Computed values

NaLi2PO4 (I-42m)
functional: HSE
energy of formation: -2.43 eV per atom

FeTl2Cl5 (Cmcm)
functional: r2SCAN+U+rVV10
density: 4.68 g/cm³